Computed values

When the gas-phase reaction BiH2(OEt) → BiH2(OH) + C2H4 is calculated with ωB97M(2)//PBE0-D3(BJ) (remark: not checked against measurements), the single-step barrier height in enthalpy at 298 K is 254.0 kJ/mol.
When the reaction O-H* + AlMe2Cl → O-AlMeCl* + CH4 (first ligand exchange) on hydroxylated monoclinic ZrO2(-111) with 4.5 bridging OH/nm² (surface supercell of 1.33 nm²) is calculated with transition-state theory on rev-vdW-DF2//r²SCAN+rVV10 (remark: r2SCAN+rVV10 missed its lab check on barriers; a lower path may exist), the log10 of the surface reaction rate constant in s⁻¹, starting from the adsorbed state, at 100 °C is 6.5, the log10 of the surface reaction rate constant in s⁻¹, starting from the adsorbed state, at 200 °C is 7.9, the log10 of the surface reaction rate constant in s⁻¹, starting from the adsorbed state, at 300 °C is 8.9 and the log10 of the surface reaction rate constant in s⁻¹, starting from the adsorbed state, at 400 °C is 9.5.
When the gas-phase reaction Ru(EtCp)(dmpd) + H2 → Ru(dmpd)H + EtCpH (dmpd: 2,4-dimethylpentadienyl) is calculated with ωB97M(2)//PBE0-D3(BJ) (remark: not checked against measurements; the saddle lies below the separated products; oxidative addition wasn't searched), the single-step enthalpy of the transition state relative to separated reactants at 298 K is 204.3 kJ/mol.
We ran optB88-vdW//rev-vdW-DF2 on TaBr3 adsorbed on N-terminated ε-TaN(10-11) (remark: the same calculation in rev-vdW-DF2 missed its lab check on binding energies) and found that its Gibbs adsorption energy within the harmonic approximation at 200 °C and 10 Pa is -4.46 eV, its Gibbs adsorption energy within the harmonic approximation at 300 °C and 10 Pa is -4.15 eV and its Gibbs adsorption energy within the harmonic approximation at 400 °C and 10 Pa is -3.84 eV.
When single Cu atom on free-standing ML 1H-MoS2 with a pair of nearest-neighbour vacant S columns is calculated with rev-vdW-DF2 on r²SCAN+rVV10 geometries (remark: the same calculation in r2SCAN+rVV10 missed its lab check), the energy at the top of the pass-through barrier, relative to the atom far from the sheet is -1.35 eV and the E_TS for penetration vs. adatom on the pristine sheet is 0.01 eV.
We ran PBEsol on Ru_3 cluster on the clean IrO2(110) surface (most stable configuration found, no reaction with the surface) (remark: the same calculation in r2SCAN+rVV10 missed its lab check; may include a change of the surface itself; the thin slab distorts) and found that its energy gain per atom on clustering of isolated adatoms (positive if clustering is favorable) is 1.01 eV and its energy to remove one atom from the cluster as an isolated adatom is 1.18 eV.
We ran optB88-vdW//r²SCAN+rVV10 on the reaction Si2H6 → SiH2(SiH3)* + H* on bare Si0.5Ge0.5(100) slab whose surface dimers are buckled with p(2×2) periodicity (supercell area of 1.22 nm²) (remark: r2SCAN+rVV10 missed its lab check on barriers; a lower path may exist; one random arrangement of the alloy) and found that its activation barrier from the adsorbed state is 0.34 eV and its E_TS relative to the separated reactants is -0.27 eV.
When Mo_Se adjacent to V_Se in the same Se plane, free-standing 2H-MoSe2 single layer is calculated with r²SCAN+rVV10, the q at E_F = E_VBM + E_g/2 is 0.00 e.
When P migration by the interstitial mechanism in TiAl (space group P4/mmm) (at the highest saddle for diffusion in three dimensions, P next to 3 Al and 3 Ti, host Al displaced off the lattice sites) is calculated with r2SCAN (remark: run without spin, though r2SCAN would give the crystal moments), the vibrational quantum of P for the lower of two modes orthogonal to the reaction coordinate (rigid host) is 34 meV and the ħω of P (stiffer of two modes perpendicular to the path, fixed host) is 68 meV.
When an O atom (neighbours Ga at 1.92 Å (which has 3 O), In at 2.15 Å (5 O), In at 2.23 Å (6 O), In at 2.39 Å (6 O); 3.2 Å from the defect) at an O vacancy (charge 0; the missing O was bonded to 1 In, 1 Ga and 1 Zn; nearest metals Ga at 1.5 Å, In at 1.9 Å, Zn at 2.5 Å, Ga at 3.4 Å and Zn at 3.5 Å) in amorphous In-Ga-Zn oxide (In:Ga:Zn = 2:1:1) is calculated with r2SCAN (remark: such values missed their lab check; a learned potential made the glass), the ¹⁷O quadrupole coupling C_Q (eQV_zz/h) is 1.72 MHz and the quadrupolar asymmetry is 0.46.
We ran HSE06//r²SCAN+rVV10 on a rearranged form of bare β-Si3N4(0001), after replacing 2 N by 3 O at 2.0 places per nm² (1.50 nm² cell) (remark: a rebuilt layer, which a real surface needn't reach) and found that its ΔV_vac relative to the unmodified surface, referenced to the bulk-like potential in the slab interior is 0.34 eV.
When alpha-MoSi2 (space group I4/mmm) (after r2SCAN structural relaxation) is calculated with HSE06 + Boltzmann transport with a constant relaxation time (remark: the same calculation in r2SCAN missed its lab check on Hall coefficients for a constant mean free path), the ordinary R_H at 295 K (H ∥ a, low-field limit, negative if electron-like) is -10.7 ×10⁻¹⁰ m³/C, the low-field ordinary Hall coefficient R_H at 295 K for B ∥ c is 74.2 ×10⁻¹⁰ m³/C and the ordinary R_H at 295 K (low-field limit, directional average, negative if electron-like) is 17.6 ×10⁻¹⁰ m³/C.
When LiNbO3 (space group R3c) (isostructural with LiNbO3, stretched biaxially to equal strains in the (0001) plane, thickness free to change) is calculated with r2SCAN, the ΔV/V_0 at 0.8% biaxial strain is 1.2 %, the ΔV/V_0 at 2% biaxial strain is 3.0 % and the ΔV/V_0 at 4% biaxial strain is 6.1 %.
When the N_O defect in a-In-Ga-O (In/Ga = 1/5) (at an O site with original bond lengths of 1.91, 2.06 and 2.07 Å (Ga–O) and 2.33 Å (In–O)) is calculated with DD-PBE0 (remark: a learned potential made the glass; not checked against measurements, and a related check on crystals missed; a single hole may be bound too weakly; one site in one model), the E_CBM - E(+1/0) is 1.89 eV, the E_CBM - E(0/-1) is 2.39 eV, the E(+1/0) - E_VBM is 2.49 eV and the E(0/-1) - E_VBM is 1.99 eV.
We ran r²SCAN+rVV10 on La-doped monoclinic HfO2 (P21/c) with La on 12.5% of cation sites and charge-compensating vacancies on 3.12% of O sites (epitaxially strained to the (111) plane of the polar phase at +2% biaxial strain, in its own lowest-energy orientation, single Hf28La4O62 SQS) and found that its average Bader charge of La is 2.14 e, its average Bader charge of Hf is 2.71 e and its average Bader charge of O is -1.36 e.
We ran PBEsol on the Σ75 (7-51)[11-2] symmetric tilt grain boundary in rock-salt TaC (remark: not checked against measurements; a lower structure may exist; may depend on the cell's size) and found that its ideal work of separation is 3.71 J m-2.